Calculations on Sb substituting for Ge in HfGeO4 [I41/a] (1 in 4) with LDA (remark: doubtful: it includes the strain energy of another functional's geometry) yield a substitution energy of 2.75 eV.